Calculations on the 237Np Mössbauer spectrum of Ra2NiNpO6 (space group Fm-3m) with r²SCAN yield a δ<sub>IS</sub> (Np, rel. to NpAl<sub>2</sub>) of -58 mm/s and a Np quadrupole interaction eQV_zz of 0.00 mm/s.
Calculations on the 237Np Mössbauer spectrum of Rb2NpS4 (space group I4/mmm) with r2SCAN+rVV10 yield a δ<sub>IS</sub> (Np, rel. to NpAl<sub>2</sub>) of -34 mm/s.
With r²SCAN, we obtain for the 237Np Mössbauer spectrum of tetragonal UNpIr<sub>6</sub> (space group P4/mmm) a δ<sub>IS</sub> (Np, rel. to NpAl<sub>2</sub>) of -27 mm/s.
With r²SCAN, we obtain for the 237Np Mössbauer spectrum of orthorhombic BaCe<sub>2</sub>NpN<sub>5</sub> (space group Immm) a δ<sub>IS</sub> (Np, rel. to NpAl<sub>2</sub>) of -54 mm/s.
Calculations on the 237Np Mössbauer spectrum of trigonal K<sub>3</sub>U<sub>2</sub>NpO<sub>9</sub> (space group P-3m1) with r²SCAN yield a δ<sub>IS</sub> (Np, rel. to NpAl<sub>2</sub>) of -37 mm/s.
With r²SCAN, we obtain for the 237Np Mössbauer spectrum of monoclinic Ba<sub>2</sub>NpHfO<sub>6</sub> (space group C2/m) a δ<sub>IS</sub> (Np, rel. to NpAl<sub>2</sub>) of -11 mm/s.
With r²SCAN, we obtain for the 237Np Mössbauer spectrum of TlNpBr5 (space group C2/c) a δ<sub>IS</sub> (Np, rel. to NpAl<sub>2</sub>) of 0.00 mm/s.
With r2SCAN+rVV10, we obtain for the 237Np Mössbauer spectrum of orthorhombic NpSn<sub>2</sub>S<sub>4</sub> (space group Cmmm) a δ<sub>IS</sub> (Np, rel. to NpAl<sub>2</sub>) of -3 mm/s.
Calculations on the 237Np Mössbauer spectrum of monoclinic U<sub>2</sub>NpZrN<sub>4</sub> (space group P2/m) with r²SCAN yield a δ<sub>IS</sub> (Np, rel. to NpAl<sub>2</sub>) of -1 mm/s.
With r²SCAN, we obtain for the 237Np Mössbauer spectrum of monoclinic Cs<sub>2</sub>Ca<sub>2</sub>NpO<sub>6</sub> (space group C2/m) a δ<sub>IS</sub> (Np, rel. to NpAl<sub>2</sub>) of -60 mm/s.
With r²SCAN, we obtain for the 237Np Mössbauer spectrum of monoclinic Na<sub>3</sub>Ba<sub>2</sub>NpO<sub>6</sub> (space group C2/m) a δ<sub>IS</sub> (Np, rel. to NpAl<sub>2</sub>) of -37 mm/s.
Calculations on the 237Np Mössbauer spectrum of NpO2Cl2 (space group Pnma) with r²SCAN yield a δ<sub>IS</sub> (Np, rel. to NpAl<sub>2</sub>) of -40 mm/s.
Calculations on the 237Np Mössbauer spectrum of trigonal NaInNpCl<sub>6</sub> (space group P-31c) with r²SCAN yield a δ<sub>IS</sub> (Np, rel. to NpAl<sub>2</sub>) of -4 mm/s.
Calculations on the 237Np Mössbauer spectrum of monoclinic NpCCl (space group C2/m) with r2SCAN+rVV10 yield a δ<sub>IS</sub> (Np, rel. to NpAl<sub>2</sub>) of 14 mm/s.
Calculations on the 237Np Mössbauer spectrum of orthorhombic NpCo<sub>2</sub>B<sub>6</sub> (space group Immm) with r²SCAN yield a δ<sub>IS</sub> (Np, rel. to NpAl<sub>2</sub>) of 6 mm/s.
With r²SCAN, we obtain for the 237Np Mössbauer spectrum of rhombohedral Cs<sub>3</sub>Np<sub>2</sub>Br<sub>9</sub> (space group R-3c) a δ<sub>IS</sub> (Np, rel. to NpAl<sub>2</sub>) of 27 mm/s.
With r²SCAN, we obtain for the 237Np Mössbauer spectrum of orthorhombic FeNp<sub>2</sub>N<sub>3</sub> (space group Immm) a δ<sub>IS</sub> (Np, rel. to NpAl<sub>2</sub>) of 1 mm/s.
Calculations on the 237Np Mössbauer spectrum of monoclinic Cs<sub>2</sub>Sr<sub>2</sub>NpO<sub>6</sub> (space group C2/m) with r²SCAN yield a δ<sub>IS</sub> (Np, rel. to NpAl<sub>2</sub>) of -60 mm/s.
With r²SCAN, we obtain for the 237Np Mössbauer spectrum of triclinic Ag<sub>2</sub>PbNpCl<sub>8</sub> (space group P-1) a δ<sub>IS</sub> (Np, rel. to NpAl<sub>2</sub>) of -3 mm/s.
With r²SCAN, we obtain for the 237Np Mössbauer spectrum of monoclinic K<sub>2</sub>InNpBr<sub>6</sub> (space group P2<sub>1</sub>/c) a δ<sub>IS</sub> (Np, rel. to NpAl<sub>2</sub>) of 29 mm/s.
Calculations on 237Np Mössbauer spectroscopy of NpIBr3 (space group Pmma) with r2SCAN+rVV10 yield a δ<sub>IS</sub> (Np, rel. to NpAl<sub>2</sub>) of 2 mm/s.
Calculations on the 237Np Mössbauer spectrum of Ac2NpO6 (space group Pnnm) with r²SCAN yield a δ<sub>IS</sub> (Np, rel. to NpAl<sub>2</sub>) of -62 mm/s.
Calculations on the 237Np Mössbauer spectrum of monoclinic CsNp<sub>2</sub>Se<sub>6</sub> (space group C2/m) with r2SCAN+rVV10 yield a δ<sub>IS</sub> (Np, rel. to NpAl<sub>2</sub>) of 15 mm/s.
Calculations on the 237Np Mössbauer spectrum of trigonal CaCrNpO<sub>6</sub> (space group P-31c) with r²SCAN yield a δ<sub>IS</sub> (Np, rel. to NpAl<sub>2</sub>) of -79 mm/s.
With r²SCAN, we obtain for the 237Np Mössbauer spectrum of monoclinic Sr<sub>2</sub>CoNpO<sub>6</sub> (space group P2<sub>1</sub>/c) a δ<sub>IS</sub> (Np, rel. to NpAl<sub>2</sub>) of -60 mm/s.
Calculations on the 237Np Mössbauer spectrum of tetragonal Rb<sub>2</sub>NpO<sub>4</sub> (space group I4/mmm) with r²SCAN yield a δ<sub>IS</sub> (Np, rel. to NpAl<sub>2</sub>) of -59 mm/s.
Calculations on the 237Np Mössbauer spectrum of rhombohedral Li<sub>4</sub>Pa<sub>3</sub>NpTe<sub>8</sub> (space group R-3m) with r2SCAN+rVV10 yield a δ<sub>IS</sub> (Np, rel. to NpAl<sub>2</sub>) of 26 mm/s.
Calculations on the 237Np Mössbauer spectrum of monoclinic Fr<sub>2</sub>NpS<sub>3</sub> (space group C2/c) with r2SCAN+rVV10 yield a δ<sub>IS</sub> (Np, rel. to NpAl<sub>2</sub>) of -11 mm/s.
Calculations on the 237Np Mössbauer spectrum of cubic Ba<sub>2</sub>ScNpO<sub>6</sub> (space group Fm-3m) with r²SCAN yield a δ<sub>IS</sub> (Np, rel. to NpAl<sub>2</sub>) of -40 mm/s.
Calculations on the 237Np Mössbauer spectrum of monoclinic TlNpSe<sub>2</sub>F (space group P2<sub>1</sub>/m) with r2SCAN+rVV10 yield a δ<sub>IS</sub> (Np, rel. to NpAl<sub>2</sub>) of -3 mm/s.
With r²SCAN, we obtain for the 237Np Mössbauer spectrum of Ca2NpTaN5 (space group Cmc21) a δ<sub>IS</sub> (Np, rel. to NpAl<sub>2</sub>) of -48 mm/s.
Calculations on the 237Np Mössbauer spectrum of monoclinic Na<sub>2</sub>NpTe<sub>3</sub> (space group C2/m) with r2SCAN+rVV10 yield a δ<sub>IS</sub> (Np, rel. to NpAl<sub>2</sub>) of 7 mm/s.